ωB97M-V/SMD//B3LYP-D4 predicts that the wet-etch reaction in which liquid water breaks the Si-Si bond of silicon modeled as a Si(SiH3)(OH)2-SiH3 cluster (associative mechanism, in pure water, 6 extra water molecules treated explicitly) (remark: this method missed its lab check) has a maximum Gibbs energy rise from the reactants or any minimum to a later transition state at 25 °C of 83.0 kJ mol⁻¹ and a decadic logarithm of the Eyring–Polanyi rate per bond in s⁻¹ at 25 °C in neat water of -1.7.
PBE0-D3(BJ)/SMD//B3LYP-D4 gives the reaction of HF with HfF3–OHf(OH)3 (model compound for HfO2) that cleaves the Hf–O linkage in aqueous solution (3 additional explicit water molecules, 1 M etchant, alternative to the lowest pathway found, incoming group binds to the metal first) (remark: this method missed its lab check; the metal has fewer neighbors than in many solids, so may react far more easily than its film; the metal may hold too few waters; ωB97M-V's barriers on metals are below measured ones; forms with a further bridge, which can be much lower, were left out) a maximum Gibbs energy rise from the reactants or any minimum to a later transition state at 25 °C of 58.2 kJ mol⁻¹.
LC-ωPBE-D3(BJ)/SMD//B3LYP-D4 predicts that the aqueous cleavage of the Si-H bond of Si(OSiH3)2(SiH3)-H (a cluster model of silicon's native oxide) by F⁻ with NH4⁺ (microsolvated by 3 additional H2O, c(preassociated etchant) = 1 mol/L, associative path) (remark: this method missed its lab check) has a maximum Gibbs energy rise from the reactants or any minimum to a later transition state at 25 °C of 67.0 kJ mol⁻¹ and a log₁₀(k_TST/s⁻¹) per bond (25 °C, [preassociated etchant] = 1 M) of 1.0.
LC-ωPBE-D3(BJ)/SMD//B3LYP-D4 gives the aqueous cleavage of the Si-H bond of Si(SiH3)(OH)2-H (a cluster model of silicon) by water (helped by NH3) (3 further explicit waters, etchant at 1 mol/L, associative path) (remark: this method missed its lab check) a maximum Gibbs energy rise from the reactants or any minimum to a later transition state at 25 °C of 69.5 kJ mol⁻¹ and a log10 of the Eyring rate constant per bond (s⁻¹) at 25 °C and 1 M etchant of 0.6.
PBE0-D3(BJ)/SMD//B3LYP-D4 predicts that aqueous-phase silicon–nitrogen bond hydrolysis assisted by H3PO4 in silicon nitride modeled as the Si(OH)3-NHSi(NH2)3 cluster (microsolvated by 3 extra waters, 1 mol/L etchant, associative route, not the most favorable path found) (remark: this method missed its lab check; ωB97M-V's Si-N barriers are far below those from measured etch rates) has a maximum Gibbs energy rise from the reactants or any minimum to a later transition state at 25 °C of 77.3 kJ mol⁻¹.
ωB97M-V/C-PCM//B3LYP-D4 gives NH2O⁻-induced Si–H bond rupture in SiH2(SiH3)-H (a molecular model of silicon) in aqueous media (associative pathway, 3 additional explicit waters, etchant concentration 1 mol/L) (remark: this method missed its lab check) a maximum Gibbs energy rise from the reactants or any minimum to a later transition state at 25 °C of 62.8 kJ mol⁻¹ and a log10 of the Eyring rate constant per bond (s⁻¹) at 25 °C and 1 M etchant of 1.8.
r2SCAN-D4/SMD//B3LYP-D4 gives the aqueous cleavage of the Si-O bond of SiF-O at a corner of the cube Si8O12, whose other corners bear H (a cluster model of SiO2) by H3PO4 (associative pathway, 3 additional explicit waters, etchant concentration 1 mol/L) (remark: this method missed its lab check) a maximum Gibbs energy rise from the reactants or any minimum to a later transition state at 25 °C of 60.3 kJ mol⁻¹ and a log10 of the Eyring rate constant per bond (s⁻¹) at 25 °C and 1 M etchant of 2.2.
PBE0-D3(BJ)/SMD//B3LYP-D4 predicts that the aqueous oxidation of the Si-Ge bond of Si(GeH3)(OH)2-GeH3 (a cluster model of SiGe) by HO2⁻ (1 further explicit water, etchant at 1 mol/L, multistep oxidation) (remark: this method missed its lab check; with so few waters the barrier may be far off; ωB97M-V's barriers for Ge and SiGe are far above those from measured etch rates) has a maximum Gibbs energy rise from the reactants or any minimum to a later transition state at 25 °C of 35.2 kJ mol⁻¹ and a log10 of the Eyring rate constant per bond (s⁻¹) at 25 °C and 1 M etchant of 6.6.
ωB97M-V/C-PCM//B3LYP-D4 gives the aqueous cleavage of the Si-Si bond of SiH(OSiH3)2-SiH3 (a cluster model of silicon's native oxide) by acid hydrolysis with H3O⁺ (extra explicit H2O: 3, etchant: 1 mol/L, pathway: direct, no adduct) (remark: this method missed its lab check; probably too high, as the hydronium must stay beside the bond) a maximum Gibbs energy rise from the reactants or any minimum to a later transition state at 25 °C of 168.2 kJ mol⁻¹ and a log10 of the Eyring rate constant per bond (s⁻¹) at 25 °C and 1 M etchant of -16.7.
LC-ωPBE-D3(BJ)/SMD//B3LYP-D4 gives the aqueous oxidation of the Si-Ge bond of Si(OH)3-Ge(SiH3)3 (a cluster model of SiGe) by peracetic acid (3 further explicit waters, etchant at 1 mol/L, multistep oxidation) (remark: this method missed its lab check; ωB97M-V's barriers for Ge and SiGe are far above those from measured etch rates) a maximum Gibbs energy rise from the reactants or any minimum to a later transition state at 25 °C of 89.4 kJ mol⁻¹ and a log10 of the Eyring rate constant per bond (s⁻¹) at 25 °C and 1 M etchant of -2.9.
ωB97M-V/SMD//B3LYP-D4 gives the reaction of the F⁻ anion with the silicon nitride model compound SiF3-NHSiH3 to break the Si–N bond under aqueous conditions (associative pathway, 6 additional explicit waters, etchant concentration 1 mol/L) (remark: this method missed its lab check; another path, with a much lower barrier, may be taken instead; ωB97M-V's Si-N barriers are far below those from measured etch rates) a maximum Gibbs energy rise from the reactants or any minimum to a later transition state at 25 °C of 35.5 kJ mol⁻¹ and a log10 of the Eyring rate constant per bond (s⁻¹) at 25 °C and 1 M etchant of 6.6.
ωB97M-V/C-PCM//B3LYP-D4 predicts that the aqueous oxidation of the Si-H bond of Si(SiH3)F2-H (a cluster model of silicon) by H2O2 with F⁻ (3 further explicit waters, etchant at 1 mol/L, its parts already together, multistep oxidation) (remark: this method missed its lab check) has an activation free energy at 25 °C (largest rise from the reactants or any earlier minimum, on or off the pathway) of 79.2 kJ mol⁻¹ and a log₁₀(k_TST/s⁻¹) per bond (25 °C, [preassociated etchant] = 1 M) of -1.1.
DLPNO-CCSD(T)/CBS//B3LYP-D4 plus ωB97M-V/SMD solvation predicts that the antimony-doped silicon cluster model SiF3–SbH2 undergoing Si–Sb bond cleavage by OH⁻ (aq) (associative pathway, 3 additional explicit waters, etchant concentration 1 mol/L) (remark: this method missed its lab check) has a maximum Gibbs energy rise from the reactants or any minimum to a later transition state at 25 °C of 38.3 kJ mol⁻¹ and a log10 of the Eyring rate constant per bond (s⁻¹) at 25 °C and 1 M etchant of 6.1.
ωB97M-V/SMD//B3LYP-D4 gives the HF-assisted oxidation by H2O2 in water of the Si-Ge bond in a Si(GeH3)3-GeH3 cluster representing SiGe (microsolvated by 3 additional waters, 1 M etchant with its components preassociated, oxidation in a single step) (remark: this method missed its lab check; ωB97M-V's barriers for Ge and SiGe are far above those from measured etch rates) a maximum Gibbs energy rise from the reactants or any minimum to a later transition state at 25 °C of 148.0 kJ mol⁻¹ and a log₁₀(k_TST/s⁻¹) per bond (25 °C, [preassociated etchant] = 1 M) of -13.1.
ωB97M-V/C-PCM//B3LYP-D4 predicts that the aqueous cleavage of the Si-Si bond of SiH(SiH3)F-SiH3 (a cluster model of silicon) by water (helped by H3PO4) (3 further explicit waters, etchant at 1 mol/L, an alternative to the lowest path found, associative path) (remark: this method missed its lab check) has a maximum Gibbs energy rise from the reactants or any minimum to a later transition state at 25 °C of 109.0 kJ mol⁻¹.
r2SCAN-D4/SMD//B3LYP-D4 gives Hf-O scission by HO2⁻(aq) (no O-O scission in the anion, HfO2 modeled as the cluster Hf(OH)3-OHf(OH)3) (3 extra explicit H2O, [etchant] = 1 M, incoming ligand coordinates to the metal first) (remark: this method missed its lab check; the metal has fewer neighbors than in many solids, so may react far more easily than its film; the metal may hold too few waters; ωB97M-V's barriers on metals are below measured ones; forms with a further bridge, which can be much lower, were left out) a maximum Gibbs energy rise from the reactants or any minimum to a later transition state at 25 °C of 40.8 kJ mol⁻¹ and a log10 of the Eyring rate constant per bond (s⁻¹) at 25 °C and 1 M etchant of 5.6.
LC-ωPBE-D3(BJ)/SMD//B3LYP-D4 gives OH⁻-mediated Si-Si bond rupture of Si(NH2)3-SiH3 in aqueous solution, a cluster model of SRN (silicon-rich nitride) (associative pathway, 3 additional explicit waters, etchant concentration 1 mol/L) (remark: this method missed its lab check) a maximum Gibbs energy rise from the reactants or any minimum to a later transition state at 25 °C of 65.6 kJ mol⁻¹ and a log10 of the Eyring rate constant per bond (s⁻¹) at 25 °C and 1 M etchant of 1.3.
PBE0-D3(BJ)/SMD//B3LYP-D4 predicts that the reaction of HF with Sn(OH)3–OSn(OH)3 (model compound for SnO2) that cleaves the Sn–O linkage in aqueous solution (1 further explicit water, etchant at 1 mol/L, an alternative to the lowest path found, a path on which the metal first binds the new group) (remark: this method missed its lab check; the metal has fewer neighbors than in many solids, so may react far more easily than its film; the metal may hold too few waters; ωB97M-V's barriers on metals are below measured ones; forms with a further bridge, which can be much lower, were left out) has a maximum Gibbs energy rise from the reactants or any minimum to a later transition state at 25 °C of 47.4 kJ mol⁻¹.
PBE0-D3(BJ)/SMD//B3LYP-D4 predicts that acidic Si–N hydrolysis (cluster: SiF3-NHCH3, model for: SiCN, etchant: aq. H3O⁺) (associative pathway, 3 additional explicit waters, etchant concentration 1 mol/L) (remark: this method missed its lab check; probably too high, as the hydronium must stay beside the bond; ωB97M-V's Si-N barriers are far below those from measured etch rates) has an activation free energy at 25 °C (largest rise from the reactants or any earlier minimum, on or off the pathway) of 57.8 kJ mol⁻¹ and a log10 of the Eyring rate constant per bond (s⁻¹) at 25 °C and 1 M etchant of 2.7.
PBE0-D3(BJ)/SMD//B3LYP-D4 gives the reaction of HF with SiF3–NHCH3 (model compound for SiCN) that cleaves the Si–N linkage in aqueous solution (associative pathway, 3 additional explicit waters, etchant concentration 1 mol/L) (remark: this method missed its lab check; ωB97M-V's Si-N barriers are far below those from measured etch rates) a maximum Gibbs energy rise from the reactants or any minimum to a later transition state at 25 °C of 75.1 kJ mol⁻¹ and a log10 of the Eyring rate constant per bond (s⁻¹) at 25 °C and 1 M etchant of -0.4.
ωB97M-V/SMD//B3LYP-D4 gives the breaking of the Si–N bond by two molecules of aqueous HF in a Si(NH2)2(OH)-NH2 cluster representing silicon nitride (3 additional explicit waters, 1 M preassociated etchant, second alternative path, associative mechanism) (remark: this method missed its lab check; ωB97M-V's Si-N barriers are far below those from measured etch rates) a maximum Gibbs energy rise from the reactants or any minimum to a later transition state at 25 °C of 47.6 kJ mol⁻¹.
LC-ωPBE-D3(BJ)/SMD//B3LYP-D4 predicts that the aqueous cleavage of the Ge-Si bond of GeH(SiH3)F-SiH3 (a cluster model of SiGe) by OH⁻ (3 further explicit waters, etchant at 1 mol/L, associative path) (remark: this method missed its lab check; ωB97M-V's barriers for Ge and SiGe are far above those from measured etch rates) has a maximum Gibbs energy rise from the reactants or any minimum to a later transition state at 25 °C of 124.4 kJ mol⁻¹ and a log10 of the Eyring rate constant per bond (s⁻¹) at 25 °C and 1 M etchant of -9.0.
ωB97M-V/SMD//B3LYP-D4 gives acid-promoted Ti-O bond hydrolysis of Ti(OH)3-OSi(OH)3 by H3O⁺ in aqueous solution (cluster model of Ti silicate) (hydrolysis in 1 M etchant with 3 extra explicit solvent waters) (remark: this method missed its lab check; the metal has fewer neighbors than in many solids, so may react far more easily than its film; the metal may hold too few waters; ωB97M-V's barriers on metals are below measured ones; forms with a further bridge, which can be much lower, were left out) a maximum Gibbs energy rise from the reactants or any minimum to a later transition state at 25 °C of 33.8 kJ mol⁻¹ and a log10 of the Eyring rate constant per bond (s⁻¹) at 25 °C and 1 M etchant of 6.9.
r2SCAN-D4/SMD//B3LYP-D4 gives the aqueous cleavage of the Hf-N bond of Hf(NH2)3-NHHf(NH2)3 (a cluster model of a nitrogen-rich nitride of Hf) by F⁻ (3 additional explicit water molecules, 1 M etchant, alternative to the lowest pathway found, incoming group binds to the metal first) (remark: this method missed its lab check; rough, as a constrained structure stands in for a saddle; the metal has fewer neighbors than in many solids, so may react far more easily than its film; the metal may hold too few waters; ωB97M-V's barriers on metals are below measured ones; forms with a further bridge, which can be much lower, were left out) a maximum Gibbs energy rise from the reactants or any minimum to a later transition state at 25 °C of 54.0 kJ mol⁻¹.
ωB97M-V/SMD//B3LYP-D4 predicts that the wet-etch step in which HF in water breaks the Si–Si bond of the SiF3-SiF3 model of silicon (associative pathway, 3 additional explicit waters, etchant concentration 1 mol/L) (remark: this method missed its lab check; rough, as its top isn't a saddle) has a maximum Gibbs energy rise from the reactants or any minimum to a later transition state at 25 °C of 59.6 kJ mol⁻¹, a log10 of the Eyring rate constant per bond (s⁻¹) at 25 °C and 1 M etchant of 2.4 and a log k_2 (Eyring, per bond, k_2 in M⁻¹ s⁻¹, 25 °C, infinite dilution) of 8.6.
r2SCAN-D4/SMD//B3LYP-D4 gives the aqueous cleavage of the Si-O bond of Si(OH)2F-OSi(OH)3 (a cluster model of SiO2) by HF2⁻ (6 further explicit waters, etchant at 1 mol/L, an alternative to the lowest path found, associative path) (remark: this method missed its lab check) a maximum Gibbs energy rise from the reactants or any minimum to a later transition state at 25 °C of 49.7 kJ mol⁻¹.
ωB97M-V/SMD//B3LYP-D4 gives the GeH3-H + H2SO5 reaction (Ge–H oxidation, aqueous) (microsolvated by 3 additional waters, 1 M etchant with its components preassociated, oxidation in a single step) (remark: this method missed its lab check; B3LYP-D4 and ωB97M-V disagree, so the saddle may be misplaced; probably too high, as this functional overestimates saddles with a long O-O bond; ωB97M-V's barriers for Ge and SiGe are far above those from measured etch rates) a maximum Gibbs energy rise from the reactants or any minimum to a later transition state at 25 °C of 132.0 kJ mol⁻¹ and a log₁₀(k_TST/s⁻¹) per bond (25 °C, [preassociated etchant] = 1 M) of -10.3.
ωB97M-V/SMD//B3LYP-D4 gives the reaction of H3PO4 with SiF3–OSiF3 (model compound for SiO2) that cleaves the Si–O linkage in aqueous solution (microsolvated by 3 extra waters, 1 mol/L etchant, associative route, not the most favorable path found) (remark: this method missed its lab check) a maximum Gibbs energy rise from the reactants or any minimum to a later transition state at 25 °C of 54.6 kJ mol⁻¹.
LC-ωPBE-D3(BJ)/SMD//B3LYP-D4 gives the aqueous oxidation of the Si-Ge bond of SiH2(GeH3)-GeH3 (a cluster model of SiGe) by HOCl (3 further explicit waters, etchant at 1 mol/L, an alternative to the lowest path found, multistep oxidation) (remark: this method missed its lab check; only the oxidant's O transfer was searched, and its Cl transfer may be much faster; ωB97M-V's barriers for Ge and SiGe are far above those from measured etch rates) a maximum Gibbs energy rise from the reactants or any minimum to a later transition state at 25 °C of 134.4 kJ mol⁻¹.
ωB97M-V/C-PCM//B3LYP-D4 gives aqueous Si–N bond breaking in Si(NH2)F2–NHSiH3 (model cluster for silicon nitride) by the HO2⁻ ion without breaking its O–O bond (associative pathway, 3 additional explicit waters, etchant concentration 1 mol/L) (remark: this method missed its lab check; ωB97M-V's Si-N barriers are far below those from measured etch rates) a maximum Gibbs energy rise from the reactants or any minimum to a later transition state at 25 °C of 38.1 kJ mol⁻¹ and a log10 of the Eyring rate constant per bond (s⁻¹) at 25 °C and 1 M etchant of 6.1.
ωB97M-V/SMD//B3LYP-D4 predicts that the aqueous cleavage of the Zn-O bond of Zn(OH)(H2O)2-OZn(OH)(H2O)2 (a cluster model of an oxide of In, Ga, Zn or Sn, such as IGZO or ITO) by oxalic acid (3 extra explicit H2O, [etchant] = 1 M, incoming ligand coordinates to the metal first) (remark: this method missed its lab check; the metal has fewer neighbors than in many solids, so may react far more easily than its film; the metal may hold too few waters; ωB97M-V's barriers on metals are below measured ones; forms with a further bridge, which can be much lower, were left out) has a maximum Gibbs energy rise from the reactants or any minimum to a later transition state at 25 °C of 38.2 kJ mol⁻¹ and a log10 of the Eyring rate constant per bond (s⁻¹) at 25 °C and 1 M etchant of 6.1.
ωB97M-V/SMD//B3LYP-D4 predicts that the aqueous oxidation of the Ge-H bond of Ge(GeH3)F2-H (a cluster model of germanium) by peracetic acid (3 further explicit waters, etchant at 1 mol/L, an alternative to the lowest path found, one-step oxidation) (remark: this method missed its lab check; probably too high, as this functional overestimates saddles with a long O-O bond; ωB97M-V's barriers for Ge and SiGe are far above those from measured etch rates) has a maximum Gibbs energy rise from the reactants or any minimum to a later transition state at 25 °C of 138.7 kJ mol⁻¹.